Computed values

(Na, Nb) co-substituted perovskite SrTiO₃ (2 Na on Sr sites and 2 Nb on Ti sites per 8 formula units) (one special quasirandom structure, stress-free) was studied in DFT-LDA (remark: not checked against measurements), where its formation energy relative to 0.75 perovskite SrTiO₃ + 0.25 perovskite NaNbO₃ equals 49.0 meV per formula unit.